Calculated properties

compound, case, method, remark, thermodynamically stable charge state with EF at the valence band maximum of amorphous InGa3Zn2O8 [e], equilibrium charge state at EF = EC in a-InGa3Zn2O8 [e]
Ga_Hf near the a-HfO2/a-InGa3Zn2O8 interface, "0.5 Å into the amorphous HfO2 from interface 1, at a site bonded to 6 O", TASK, one site in one model; shallow levels aren't counted, 0.00, -1
N_O near the a-Al2O3/a-InGa3Zn2O8 interface, 0.2 Å into the amorphous InGa3Zn2O8 from interface 1, HSE06, one site in one model; shallow levels aren't counted; a nearby site is lower; a lower state of another sort isn't counted; includes a wider rearrangement of the stack; a more oxidized form may be more stable, 5, -1